Computed values

At the rev-vdW-DF2 level, the elementary step N₂* → 2N* on the Rh(111) surface shows a r‡(N–N), breaking bond of 1.67 Å, a ν_imag of the transition state (magnitude, slab frozen) of 620 cm^-1, a net Bader charge of the adsorbate at the transition state of -1.01 e and a zero-point vibrational energy correction to the forward reaction barrier of -0.09 eV.